At the r2SCAN on HSE06 geometries level, a Lu–Nb defect pair ($\mathrm{Lu_{Hf}}$–$\mathrm{Nb_{Hf}}$) in baddeleyite-type HfO$_{2}$ (charge -1, spin 1/2, about C1 symmetry, nucleus: Hf with 7 O at 2.06 to 2.25 Å, 3.44 Å from the atom with the most spin) shows a Voronoi spin population of the atom of 0.006 electrons. At the DD-PBE0 on HSE06 geometries level, a Cl–Ga defect pair ($\mathrm{Cl_{C}}$–$\mathrm{Ga_{Si}}$) in 4H-SiC (4H polytype, charge +1, spin 1/2, on the hexagonal site of C and the hexagonal site of Si, about Cs symmetry, nucleus: Cl with 3 Si at 2.22 to 2.47 Å and 1 Ga at 2.36 Å, part of the defect, 2.47 Å from the atom with the most spin) shows a Voronoi spin population of the atom of 0.021 electrons. At the HSE06 level, Nb on Zr's site next to Sc on Zr's site in monoclinic ZrO2 (P21/c) (charge -1, spin 1/2, about C1 symmetry, nucleus: Nb with 7 O at 1.96 to 2.31 Å, part of the defect and with the most spin) shows a Voronoi spin population of the atom of 0.768 electrons, an integrated s spin density inside the atomic PAW sphere of 0.006 electrons, a PAW-sphere p spin population of the atom of 0.007 electrons and an atomic d spin population ρ$_{d}$ (PAW sphere) of 0.749 electrons. According to DD-PBE0 on HSE06 geometries, a Cu interstitial ($\mathrm{Cu_{i}}$) in c-Si (charge 0, spin 1/2, about Td symmetry, nucleus: Si with 4 Si at 2.36 Å, 4.69 Å from the atom with the most spin, mean of 4 alike) (remark: probably depends on the cell's size) has a Voronoi spin population of the atom of 0.004 electrons.